Computed values

## gas-phase reaction e + RuOF3 → RuF3 + O⁺ + 2e
CCSD(T)//ωB97X-D3(BJ) results
remark: not checked against measurements; some of this molecule's thresholds have a large triples correction
thermochemical threshold at 0 K: 17.55 eV

## the gas-phase dissociative ionization e⁻ + SiH2ClI → SiH2I⁺ + Cl + 2 e⁻
CCSD(T)//ωB97X-D3(BJ) results
remark: not checked against measurements
thermochemical threshold at 0 K: 12.17 eV